Ac2MgSb4 (Pm) was studied in r2SCAN+rVV10, where its formation energy per atom equals -0.97 eV per atom.